Computed values

Cu₂CoCrO₄ in C2/m, Cr-site Ga, 1 in every 4 substituted
functional: sX-LDA
theoretical largest Eg near the Fermi energy: 3.420 eV
theoretical E_LUMO − E_HOMO: 3.420 eV
total spin magnetic moment of the cell: 3 Bohr magnetons
largest on-site spin moment: 3.096 Bohr magnetons

TlHgInCl6 in P312, neutral H interstitial, 27-atom cell
functional: HSE06 hybrid DFT
theoretical largest Eg near the Fermi energy: 1.744 eV
theoretical E_LUMO − E_HOMO: 1.242 eV
total spin magnetic moment of the cell: 1 Bohr magnetons
largest on-site spin moment: 0.445 Bohr magnetons

BeCd₃Te₄ in P-43m
functional: r2SCAN meta-GGA
theoretical largest Eg near the Fermi energy: 1.682 eV
theoretical E_LUMO − E_HOMO: 1.682 eV

K₂GeSe₃ in P-1
functional: DSH
theoretical largest Eg near the Fermi energy: 3.857 eV
theoretical E_LUMO − E_HOMO: 3.857 eV